At the r²SCAN+rVV10 level, Cs2 In1 Li1 Sb2 (Ibam) shows a Li quadrupolar coupling constant C_Q (absolute value) of 0.067 MHz, a highest nuclear quadrupole resonance frequency of lithium of 0.038 MHz, an electric field gradient (EFG) V_zz at indium nuclei of 2.23 ×10²¹ V/m², an electric field gradient asymmetry η at the indium nucleus of 0.28, an In quadrupolar coupling constant C_Q (absolute value) of 41.7 MHz and a highest nuclear quadrupole resonance frequency of indium of 6.90 MHz.
According to r²SCAN, Ga1 Nb2 Pt1 (Pmmm) has a Ga quadrupolar coupling constant C_Q (absolute value) of 30.6 MHz and a highest nuclear quadrupole resonance frequency of gallium of 15.5 MHz.
At the r²SCAN+U level, mottramite (lead copper vanadate hydroxide) shows a H quadrupolar coupling constant C_Q (absolute value) of 0.227 MHz and a highest nuclear quadrupole resonance frequency of hydrogen of 0.171 MHz.
According to r²SCAN+rVV10, Mg2Al2S5 (P-3m1) has an Al quadrupolar coupling constant C_Q (absolute value) of 9.13 MHz and a highest nuclear quadrupole resonance frequency of aluminum of 2.74 MHz.
According to r²SCAN, Al1 Ir1 Sc4 Zn2 (R-3m) has an Al quadrupolar coupling constant C_Q (absolute value) of 3.05 MHz and a highest nuclear quadrupole resonance frequency of aluminum of 0.915 MHz.
According to r²SCAN, Al1 C2 Ti4 Zn1 (P-6m2) has an Al quadrupolar coupling constant C_Q (absolute value) of 15.8 MHz, a highest nuclear quadrupole resonance frequency of aluminum of 4.73 MHz, an electric field gradient (EFG) V_zz at carbon nuclei of 0.26 ×10²¹ V/m² and an electric field gradient asymmetry η at the carbon nucleus of 0.00.
At the r²SCAN+rVV10 level, C4H6CuN6Na2O4 (P2/c) shows a Cu quadrupolar coupling constant C_Q (absolute value) of 42.3 MHz and a highest nuclear quadrupole resonance frequency of copper of 21.2 MHz.
At the r²SCAN level, Au1 Co1 Cu1 La2 (Cmcm) shows a Co quadrupolar coupling constant C_Q (absolute value) of 10.8 MHz, a highest nuclear quadrupole resonance frequency of cobalt of 2.28 MHz, an electric field gradient (EFG) V_zz at copper nuclei of 4.78 ×10²¹ V/m², an electric field gradient asymmetry η at the copper nucleus of 0.12, a Cu quadrupolar coupling constant C_Q (absolute value) of 25.4 MHz and a highest nuclear quadrupole resonance frequency of copper of 12.8 MHz.
At the r²SCAN level, As3 Ga1 Pt4 Sr2 (P-4m2) shows a Ga quadrupolar coupling constant C_Q (absolute value) of 18.4 MHz and a highest nuclear quadrupole resonance frequency of gallium of 9.21 MHz.
According to r²SCAN, Cl1 Cr1 La1 O4 (C2/m) has a Cr quadrupolar coupling constant C_Q (absolute value) of 12.0 MHz, a highest nuclear quadrupole resonance frequency of chromium of 6.11 MHz, an electric field gradient (EFG) V_zz at chlorine nuclei of 2.98 ×10²¹ V/m², an electric field gradient asymmetry η at the chlorine nucleus of 0.11, a Cl quadrupolar coupling constant C_Q (absolute value) of 5.89 MHz and a highest nuclear quadrupole resonance frequency of chlorine of 2.95 MHz.
At the r²SCAN level, Co2 Cu1 Sc5 (I4/mcm) shows a Cu quadrupolar coupling constant C_Q (absolute value) of 10.6 MHz and a highest nuclear quadrupole resonance frequency of copper of 5.32 MHz.
At the r²SCAN level, CaCo2ZnGe2 (P-3m1) shows a Co quadrupolar coupling constant C_Q (absolute value) of 34.2 MHz, a highest nuclear quadrupole resonance frequency of cobalt of 7.32 MHz, an electric field gradient (EFG) V_zz at zinc nuclei of 5.94 ×10²¹ V/m², an electric field gradient asymmetry η at the zinc nucleus of 0.00, a Zn quadrupolar coupling constant C_Q (absolute value) of 17.5 MHz and a highest nuclear quadrupole resonance frequency of zinc of 5.26 MHz.
At the r²SCAN+rVV10 level, RbAgZrTe2S (P21/m) shows a S quadrupolar coupling constant C_Q (absolute value) of 3.29 MHz and a highest nuclear quadrupole resonance frequency of sulfur of 1.65 MHz.
At the r²SCAN level, As3 Ba1 Cu4 (P4/mmm) shows a Cu quadrupolar coupling constant C_Q (absolute value) of 15.3 MHz and a highest nuclear quadrupole resonance frequency of copper of 8.03 MHz.
According to r²SCAN, Hf1 Mo2 Ta1 (P4/mmm) has a Ta quadrupolar coupling constant C_Q (absolute value) of 145 MHz, a highest nuclear quadrupole resonance frequency of tantalum of 31.1 MHz, an electric field gradient (EFG) V_zz at molybdenum nuclei of 0.68 ×10²¹ V/m², an electric field gradient asymmetry η at the molybdenum nucleus of 0.00, a Mo quadrupolar coupling constant C_Q (absolute value) of 0.363 MHz and a highest nuclear quadrupole resonance frequency of molybdenum of 0.109 MHz.
According to r²SCAN, Al1 Cr1 V2 (P4/mmm) has a Cr quadrupolar coupling constant C_Q (absolute value) of 9.20 MHz, a highest nuclear quadrupole resonance frequency of chromium of 4.60 MHz, an electric field gradient (EFG) V_zz at aluminum nuclei of -1.16 ×10²¹ V/m², an electric field gradient asymmetry η at the aluminum nucleus of 0.00, an Al quadrupolar coupling constant C_Q (absolute value) of 4.12 MHz and a highest nuclear quadrupole resonance frequency of aluminum of 1.24 MHz.
At the r²SCAN level, Cs1 H3 Mn1 (P6_3/mmc) shows a Mn quadrupolar coupling constant C_Q (absolute value) of 29.4 MHz, a highest nuclear quadrupole resonance frequency of manganese of 8.81 MHz, an electric field gradient (EFG) V_zz at hydrogen nuclei of -0.28 ×10²¹ V/m², an electric field gradient asymmetry η at the hydrogen nucleus of 0.18, a H quadrupolar coupling constant C_Q (absolute value) of 0.019 MHz and a highest nuclear quadrupole resonance frequency of hydrogen of 0.015 MHz.
At the r²SCAN+rVV10 level, Al(SH)Se (Cm) shows a H quadrupolar coupling constant C_Q (absolute value) of 0.141 MHz, a highest nuclear quadrupole resonance frequency of hydrogen of 0.109 MHz, an electric field gradient (EFG) V_zz at selenium nuclei of -12.6 ×10²¹ V/m², an electric field gradient asymmetry η at the selenium nucleus of 0.15, an electric field gradient (EFG) V_zz at sulfur nuclei of -14.9 ×10²¹ V/m² and an electric field gradient asymmetry η at the sulfur nucleus of 0.95.
At the r²SCAN level, BaInSn2 (Pnma) shows an In quadrupolar coupling constant C_Q (absolute value) of 79.3 MHz and a highest nuclear quadrupole resonance frequency of indium of 12.3 MHz.
According to r²SCAN, SrNiAl4 (Pmma) has a Ni quadrupolar coupling constant C_Q (absolute value) of 6.04 MHz and a highest nuclear quadrupole resonance frequency of nickel of 3.39 MHz.
According to r²SCAN+U, Li2 Mo2 Np1 O10 (P-1) has a Mo quadrupolar coupling constant C_Q (absolute value) of 1.79 MHz and a highest nuclear quadrupole resonance frequency of molybdenum of 0.491 MHz.
According to r²SCAN, InGa3Sn3 (R-3) has a Ga quadrupolar coupling constant C_Q (absolute value) of 15.4 MHz, a highest nuclear quadrupole resonance frequency of gallium of 8.87 MHz, an electric field gradient (EFG) V_zz at tin nuclei of 2.33 ×10²¹ V/m² and an electric field gradient asymmetry η at the tin nucleus of 0.80.
According to r²SCAN, LaTcSi (P4/nmm) has a Tc quadrupolar coupling constant C_Q (absolute value) of 48.5 MHz, a highest nuclear quadrupole resonance frequency of technetium of 8.09 MHz, an electric field gradient (EFG) V_zz at silicon nuclei of 0.09 ×10²¹ V/m² and an electric field gradient asymmetry η at the silicon nucleus of 0.00.
According to r²SCAN, Zr2Zn2Ga (P4/mbm) has a Zn quadrupolar coupling constant C_Q (absolute value) of 15.9 MHz, a highest nuclear quadrupole resonance frequency of zinc of 4.39 MHz, an electric field gradient (EFG) V_zz at gallium nuclei of 0.56 ×10²¹ V/m², an electric field gradient asymmetry η at the gallium nucleus of 0.00, a Ga quadrupolar coupling constant C_Q (absolute value) of 2.30 MHz and a highest nuclear quadrupole resonance frequency of gallium of 1.15 MHz.
At the r²SCAN+rVV10 level, Ac2SiCl2 (P-3m1) shows a Cl quadrupolar coupling constant C_Q (absolute value) of 0.140 MHz and a highest nuclear quadrupole resonance frequency of chlorine of 0.070 MHz.
According to r²SCAN+rVV10, Rb5NaBi2 (P63/mmc) has a Bi quadrupolar coupling constant C_Q (absolute value) of 95.3 MHz and a highest nuclear quadrupole resonance frequency of bismuth of 15.9 MHz.
According to r²SCAN, Al1 Nb1 Pt1 (P6_3/mmc) has an Al quadrupolar coupling constant C_Q (absolute value) of 6.87 MHz and a highest nuclear quadrupole resonance frequency of aluminum of 2.06 MHz.
According to r²SCAN+rVV10, Ag2 Cd1 Ge1 Se1 Te3 (Cm) has a Ge quadrupolar coupling constant C_Q (absolute value) of 3.38 MHz, a highest nuclear quadrupole resonance frequency of germanium of 0.558 MHz, an electric field gradient (EFG) V_zz at selenium nuclei of 28.4 ×10²¹ V/m² and an electric field gradient asymmetry η at the selenium nucleus of 0.31.
According to r²SCAN, La1 Ni9 Ta2 (R-3m) has a Ta quadrupolar coupling constant C_Q (absolute value) of 783 MHz and a highest nuclear quadrupole resonance frequency of tantalum of 168 MHz.
At the r²SCAN+rVV10 level, C11H15ClN4O (P-1) shows a Cl quadrupolar coupling constant C_Q (absolute value) of 67.4 MHz and a highest nuclear quadrupole resonance frequency of chlorine of 33.8 MHz.
According to r²SCAN, Ga1 Sb1 Sc2 (Cmcm) has a Sb quadrupolar coupling constant C_Q (absolute value) of 27.6 MHz and a highest nuclear quadrupole resonance frequency of antimony of 7.93 MHz.
According to r²SCAN+rVV10, Bi2MgF12 (P-1) has a Mg quadrupolar coupling constant C_Q (absolute value) of 1.64 MHz and a highest nuclear quadrupole resonance frequency of magnesium of 0.468 MHz.